CsK2RbI2Br2 (I-4m2) / DFT-LDA (remark: doubtful: it includes the strain energy of another functional's geometry) / ΔE_mix vs. I4/mmm CsRb3I2Br2 and I4/mmm CsK3I2Br2: -1.812 meV/atom